DFT results

formula  system  method  ionization energy [eV]
T-YNbO4  (001)-oriented surface, film 10.9 angstroms in thickness  DFT (LDA)  7.6